We ran transition-state theory on optB88-vdW//r²SCAN+rVV10 on the reaction O-H* + Ti(NMe2)4 → O-Ti(NMe2)3* + HNMe2 (Ti(NMe2)4 = tetrakis(dimethylamido)titanium) on amorphous Al2O3 with 7.2 OH per nm² (1.11 nm² cell, gas at 10 Pa) (remark: r2SCAN+rVV10 missed its lab check on sticking probabilities; one patch of a glass that a learned potential made; other bonds change too; the slab has a lower form) and found that its log10(r_net / s⁻¹) per site at 150 °C, competing reactions neglected is 4.2, its log10(r_net / s⁻¹) per site at 250 °C, competing reactions neglected is 4.2, its log10(r_net / s⁻¹) per site at 350 °C, competing reactions neglected is 3.5 and its log10(r_net / s⁻¹) per site at 450 °C, competing reactions neglected is 2.2.